DFT results

We ran HSE06 on Sn3Rh3Zr3Li2Na in #44 (at a pressure of 6 GPa) (remark: without LO-TO splitting) and found that its maximum zone-center phonon frequency (no LO-TO splitting) is 421 cm^-1.